low-density amorphous structure of InGaZnO4 at 5.53 grams per cubic centimetre, Ga atom (bonded to 4 O at 1.82 to 1.86 Å), undefected host, quenched structure no. 3; LAK on r²SCAN geometries (remark: such values missed their lab check; a learned potential made the glass); ⁷¹Ga C_Q: 22.0 MHz